Calculations on I4/mmm Ca2ZnN2(001) on Fm-3m KBr(100) with r²SCAN+rVV10 yield an ideal work of separation of 0.302 J m⁻², a d_min (film–substrate) of 3.02 Å and an interface dipole barrier of 0.223 eV.
With r2SCAN meta-GGA, we obtain for Ni4SnAs3 (space group Imm2) a density of 8.16 g cm⁻³, an energy above the convex hull of competing phases of 11 meV per atom, a cohesive energy of 4.09 eV/atom and a DOS at the Fermi level of 0.41 per eV per atom.
With r²SCAN+rVV10, we obtain for monoclinic TaSb2(10-1) on top of cubic LaRh2(111) an ideal work of separation of 2.22 J m⁻², a d_min (film–substrate) of 2.52 Å and a contact potential difference of 1.67 eV.
Calculations on cubic FeCo(110) on top of hexagonal TiB2(10-12) with r²SCAN+rVV10 yield an ideal work of separation of 3.99 J m⁻², a d_min (film–substrate) of 1.93 Å and a contact potential difference of -0.0951 eV.